First-principles data

GGA-PBE predicts that the (110) surface of Li2CaSi [P4/mmm] (7.5 Å film) has a surface energy of 0.35 J/m2.

GGA-PBEsol predicts that BiO₄Se₂Y₃ [Amm2] has a hole mass (harmonic mean over directions) of 0.670 m_e, a shear modulus (Hill average) of 34.80 GPa, a Young's modulus (Hill average) of 92.25 GPa, a Poisson's ratio (Hill average) of 0.325, a longitudinal speed of sound in a polycrystal of 4.490 km/s and a transverse speed of sound in a polycrystal of 2.284 km/s.

SCAN gives Ga substituting for Si (site 2 of 2) in 4H-SiC [P63mc] (1 in 16) (remark: doubtful: it includes the strain energy of another functional's geometry) a substitution energy of 2.74 eV.

In the lab, InS (Pnnm) shows a formation enthalpy of -133.9 kJ/mol (298 K). GGA-PBEsol predicts that indium monosulfide [I4/mcm] has a formation energy of -0.45 eV/atom.

r²SCAN predicts that AlGaIn₃N₂Sb₃ [Cm] has a calculated band gap of 0.00 eV.

r²SCAN gives CoMnP [Pnma] (remark: doubtful: it includes the strain energy of another functional's geometry) a formation energy of -0.65 eV/atom.

r²SCAN gives the ordered In₀.₈Ga₀.₂Sb(1 0 0) surface [Imm2] (6.8 Å thin film) an electron affinity of 4.46 eV.

r²SCAN predicts that an isolated sheet of AsBiSeTe₂ [R3m] (number of layers: 2) has a calculated smallest direct gap of 0.655 eV.

WC gives the neutral Mo self-interstitial (Moᵢ) in ordered Mo₀.₅W₀.₅S₂ [P6̄m2] (referenced to the elemental phases, 24 atoms per supercell, biaxial ε∥ = -1% in (0001)) (remark: doubtful: it includes the strain energy of another functional's geometry) a formation energy of 2.46 eV.

LDA gives an isolated sheet of ordered Sb₂Se₀.₅Te₂.₅ [C2/m] (number of layers: 2) a calculated band gap of 0.29 eV.

r²SCAN predicts that an isolated sheet of Al₂In₄Se₃Te₃ has a formation energy of -0.58 eV/atom.

GGA-PBEsol gives the zinc-blende Si₀.₅Ge₀.₅(1 1 0) surface (3.9 Å layer with hydrogen surface passivation) an electron affinity of 2.87 eV.